First-principles data

According to GGA-PBEsol, a sheet of InGaTe2 has an average in-plane Young's modulus of the sheet of 49.04 N/m.
At the HSE level, a two-dimensional (2D) nanosheet of aluminium oxychloride (AlOCl) (on the lattice of VOCl) shows a theoretical direct gap E_g,dir of 7.109 eV.